First-principles data

formula  space group  functional  formation energy per atom [eV atom⁻¹]
LiPtIn₂  Fm3̄m  r2SCAN meta-GGA  -0.59
Be₂SiS₄  Pmn2₁  r2SCAN meta-GGA  -0.97
Li₂RhH₂  I4/mmm  r2SCAN meta-GGA  -0.39
Sm₃BiO₇  Amm2  r2SCAN meta-GGA  -2.90
Na₂CdSiS₄  I4̄  r2SCAN meta-GGA  -1.08
RbBiSe₂  R3̄m  r²SCAN+rVV10  -0.92
Nb₃Te₂  I4/mmm  vdW-DF-cx  -0.35
NiPdH2  P4/mmm  r2SCAN meta-GGA  0.04
GaAlV₂O₈  Cm  DFT (PBE)  -2.33
InSeBr  C2/m  r²SCAN+rVV10  -0.82
ThNiRhH  P6̄m2  r2SCAN meta-GGA  -0.48
Ba₂BiScO₅  I4mm  r2SCAN meta-GGA  -2.73